DFT results

DFT-HSE06 predicts that a (01-11) slab of Rb$_3$ErP$_2$O$_8$ (P-3m1, #164) (a half layer of Rb termination above O, from the bulk band edges) (remark: 4f levels left out) has an EA of -0.59 eV. DFT-HSE06 predicts that a (100) slab of SnF$_4$ (stannic fluoride) (I4$_1$/amd, #141) (F termination above SnF$_2$, from the bulk band edges) has an EA of 7.11 eV. DFT-r2SCAN predicts that the (001) surface of Ag2PO3F (C2/c) (ending in half a plane of Ag over F, from the bulk band edges) has an EA of 5.15 eV. DFT-r2SCAN gives a (21-30) slab of 2H-copper aluminum dioxide (CuO$_2$ termination above 2 Al, from the bulk band edges) an EA of 2.49 eV. DFT-HSE06 gives a (10-1) slab of ZnAg$_2$SiO$_4$ (Pc, #7) (O termination above 2 O, from the bulk band edges) an EA of 4.98 eV. DFT-HSE06 gives a (10-11) slab of RhSrTeO$_6$ (P312, #149) (O termination above O and Te, from the bulk band edges) an EA of 5.35 eV. r2SCAN+rVV10 predicts that the (100) surface of VOF3 (P21/c) (ending in F over O, from the bulk band edges) has an EA of 6.45 eV. DFT-r2SCAN predicts that a (110) slab of NbTmBa$_2$O$_6$ (Fm-3m, #225) (2 O termination above Ba$_2$TmNbO$_2$, from the bulk band edges) (remark: 4f levels left out) has an EA of 2.51 eV. DFT-HSE06 predicts that a (100) slab of Ni$_3$Mo$_2$O$_{11}$Se (P-1, #2) (O termination above Ni, O, O and MoO, from the bulk band edges) has an EA of 3.79 eV. DFT-r2SCAN predicts that a (10-11) slab of ZrBa$_4$O$_6$ (R-3c, #167) (O termination above 2 Ba, from the bulk band edges) has an EA of -0.28 eV. DFT-r2SCAN predicts that a (110) slab of CdIn$_2$S$_4$ (cadmium thioindate) (Fd-3m, #227) (a half layer of S termination above a half layer of In, a half layer of S and CdInS$_2$, from the bulk band edges) has an EA of 5.10 eV. DFT-HSE06 predicts that a (100) slab of half-Heusler NiScSb (Ni termination above ScSb, from the bulk band edges) has an EA of 3.28 eV. r2SCAN+rVV10 gives a (101) slab of In$_2$Ba$_3$P$_4$ (C2/c, #15) (In termination above P, from the bulk band edges) an EA of 2.17 eV. DFT-r2SCAN predicts that a (11-20) slab of NbCu$_3$SeS$_3$ (R3m, #160) (a half layer of Cu$_2$S$_2$ termination above CuNbSeS, from the bulk band edges) has an EA of 3.25 eV. r2SCAN+rVV10 gives a (31-2) slab of Bi$_2$MnSe$_4$ (manganese bismuth selenide) (C2/m, #12) (Se termination above Bi, from the bulk band edges) an EA of 3.80 eV. DFT-r2SCAN gives a (100) slab of AgCsF$_3$ (I4/mcm, #140) (F termination above CsAgF, from the bulk band edges) an EA of 6.31 eV. DFT-r2SCAN gives a (110) slab of La$_2$SrO$_4$ (Fd-3m, #227) (a half layer of La termination above O, from the bulk band edges) an EA of -0.08 eV. DFT-HSE06 gives a (101) slab of GaCuTeSe (I2$_1$2$_1$2$_1$, #24) (Te termination above Ga, from the bulk band edges) an EA of 4.05 eV. DFT-HSE06 gives a (01-12) slab of RhF$_3$ (rhodium(III) fluoride) (R-3c, #167) (a half layer of F termination above F and Rh, from the bulk band edges) an EA of 6.49 eV. DFT-r2SCAN gives a (11-1) slab of Sn$_2$Be$_2$As$_3$P (C2, #5) (P termination above BeSn, from the bulk band edges) an EA of 4.23 eV. DFT-HSE06 predicts that the (100) SrCa(CO3)2 surface (Pmc2_1, #26) (terminated by O over CaCO, from the bulk band edges) has an EA of 1.03 eV. DFT-r2SCAN gives the (010) surface of LiLa2ReO6 (P21/c) (ending in O over O, from the bulk band edges) an EA of 3.57 eV. DFT-HSE06 predicts that a (010) slab of VBaAs$_2$O$_8$ (P2$_1$/c, #14) (O termination above O, As and O, from the bulk band edges) has an EA of 4.58 eV. DFT-HSE06 gives the (001) surface of Ge7Si25 (P1) (ending in Ge2Si2 over GeSi3, Ge2Si2 and 4 Si, from the bulk band edges) an EA of 4.00 eV. DFT-r2SCAN predicts that the (02-21) surface of Ba3SrIrO6 (R-3c) (ending in O (out of BaSrO2) over O, Ba, Ir, Ba, O, O, BaSrO2 and O, from the bulk band edges) has an EA of 2.78 eV. DFT-r2SCAN gives a (10-11) slab of corundum-type gallium sesquioxide (O termination above Ga, from the bulk band edges) an EA of 4.80 eV. When Ga2O3 (β) is measured, the electron affinity is 4 eV (bulk). DFT-HSE06 predicts that a (110) slab of IrPtSr$_2$O$_6$ (C2/m, #12) (a half layer of Pt termination above O, from the bulk band edges) has an EA of 3.25 eV. DFT-r2SCAN predicts that the (14-50) surface of Tm6ReO12 (R-3) (ending in 2 O over Tm6ReO8, from the bulk band edges) (remark: 4f levels left out) has an EA of 3.52 eV. r2SCAN+rVV10 predicts that a (101) slab of C$_{12}$H$_{24}$Br$_2$FeN$_{24}$O$_6$ (P-1, #2) (H termination above HBr (out of HNBr), C, CH, 2 N (out of HN$_2$), 3 N (out of 4 N) and N, from the bulk band edges) has an EA of 4.41 eV. DFT-HSE06 predicts that a (101) slab of BaZrO$_3$ (barium zirconium oxide) (Imma, #74) (ZrO$_2$ termination above BaO, from the bulk band edges) has an EA of 1.59 eV. r2SCAN+rVV10 gives a (01-18) slab of CdMgSe$_2$ (R3m, #160) (CdMgSe2 termination above CdMgSe2, from the bulk band edges) an EA of 4.30 eV. DFT-HSE06 gives a (101) slab of AlInAg$_2$Se$_4$ (I-4, #82) (Ag termination above Se and Ag, from the bulk band edges) an EA of 4.46 eV.